Calculated properties

rev-vdW-DF2 predicts that AgRhCa (No. 74) has a density of electronic states g(E) within roughly 0.2 eV on either side of the Fermi level of 0.740 states/eV per atom.

r²SCAN gives V2NbZrGe2 (No. 99) a density of electronic states g(E) within roughly 0.2 eV on either side of the Fermi level of 0.399 states/eV per atom, a ħω_p (directional average) of 3.395 eV, an unscreened plasma energy in the basal plane of 3.817 eV, an ω_p ∥ c of 2.334 eV, an orientationally averaged ρλ figure of merit of 18.75 10⁻¹⁶ Ω m² and an in-plane ρ_0 × λ (⊥ c) of 15.16 10⁻¹⁶ Ω m².

BEEF-vdW predicts that WFeMo8 (No. 2) (remark: not the ground state) has a density of electronic states g(E) within roughly 0.2 eV on either side of the Fermi level of 0.695 states/eV per atom, a spin polarization near the Fermi level of 9.78 % and a largest atomic spin magnetic moment of 2.460 μ_B.

TASK gives NiRu2Y3 (No. 123) ((110)-plane biaxial strain: +2%) a density of electronic states g(E) within roughly 0.2 eV on either side of the Fermi level of 0.403 states/eV per atom.

GGA-PBEsol gives CaMgAu2Ga (I-4m2) a density of electronic states g(E) within roughly 0.2 eV on either side of the Fermi level of 0.473 states/eV per atom, a G_VRH of 12.41 GPa, a VRH Young's modulus of 35.20 GPa, an elastic tensor component C11 of 70.99 GPa, an elastic tensor component C12 of 68.15 GPa and an elastic tensor component C13 of 67.41 GPa.

DFT-LDA predicts that SnCu4In (No. 216) has a density of electronic states g(E) within roughly 0.2 eV on either side of the Fermi level of 0.230 states/eV per atom.

WC predicts that Al2MgTe4 (No. 97) has a density of electronic states g(E) within roughly 0.2 eV on either side of the Fermi level of 0.083 states/eV per atom.

HSE predicts that NbReB2 (No. 38) has a density of electronic states g(E) within roughly 0.2 eV on either side of the Fermi level of 0.333 states/eV per atom, a mean Fermi velocity ⟨v_F⟩ of 6.981 10⁵ m/s, a G_VRH of 195.9 GPa, a VRH Young's modulus of 492.0 GPa, a Voigt-Reuss-Hill Poisson ratio ν_VRH of 0.256 and a v_L (polycrystal) of 7.069 km/s.

HSE gives Y3Te2Se (No. 164) a density of electronic states g(E) within roughly 0.2 eV on either side of the Fermi level of 0.562 states/eV per atom.

HSE gives TaHfSc2O (No. 123) a density of electronic states g(E) within roughly 0.2 eV on either side of the Fermi level of 0.762 states/eV per atom.

r2SCAN-L gives ScMg6Ca (No. 187) (in the CaMg6Y lattice) a density of electronic states g(E) within roughly 0.2 eV on either side of the Fermi level of 0.778 states/eV per atom.

GGA-PBEsol gives Ti2Ta2C3 (C2/m) a density of electronic states g(E) within roughly 0.2 eV on either side of the Fermi level of 0.316 states/eV per atom, a G_VRH of 150.1 GPa, a VRH Young's modulus of 371.5 GPa, a Voigt-Reuss-Hill Poisson ratio ν_VRH of 0.237, a v_L (polycrystal) of 6.633 km/s and a polycrystalline shear wave velocity of 3.892 km/s.

GGA-PBEsol gives NiFe3Mn4 (No. 123) a density of electronic states g(E) within roughly 0.2 eV on either side of the Fermi level of 1.132 states/eV per atom, a spin polarization near the Fermi level of 52.21 %, a G_VRH of 90.09 GPa, a VRH Young's modulus of 238.2 GPa, an elastic tensor component C11 of 286.7 GPa and an elastic tensor component C12 of 210.3 GPa.

vdW-DF3-opt1 predicts that WMoGe4 (No. 65) has a density of electronic states g(E) within roughly 0.2 eV on either side of the Fermi level of 0.291 states/eV per atom.

optB88-vdW gives ZrInZn2 (P4/mmm) a density of electronic states g(E) within roughly 0.2 eV on either side of the Fermi level of 0.368 states/eV per atom.

HSE gives Ni2PtPdGeSi (No. 99) a density of electronic states g(E) within roughly 0.2 eV on either side of the Fermi level of 0.114 states/eV per atom, a G_VRH of 75.87 GPa, a VRH Young's modulus of 202.7 GPa, an elastic tensor component C11 of 265.7 GPa, an elastic tensor component C12 of 176.6 GPa and an elastic tensor component C13 of 153.3 GPa.